Within r2SCAN+U, Cr₂O₃ (chromia) [P2₁2₁2₁] is found to have a ρ of 5.37 g/cm3 and an energy relative to competing phases of 168 meV atom⁻¹. As measured, Cr2O3 (R-3c) has a density of 5.23 g/cm³.

Within PBE, NiS2 [Pbca] is found to have a ρ of 3.59 g/cm3 and a cohesive energy E_c of 3.90 eV atom⁻¹. Measurements on NiS2 (vaesite, pyrite type, Pa-3) find a density of 4.45 g/cm³ (X-ray density from cell).

Within PBE, Cu₃CaGe₄O₁₂ [Im3̄] is found to have a ρ of 6.03 g/cm3, an energy relative to competing phases of 97 meV atom⁻¹ and a cohesive energy E_c of 4.63 eV atom⁻¹.

Within PBE, Co₄GeSi₃ [R3] is found to have a ρ of 7.24 g/cm3, an energy relative to competing phases of 24 meV atom⁻¹, a cohesive energy E_c of 5.17 eV atom⁻¹ and a density of states at the Fermi level of 0.20 per eV per atom.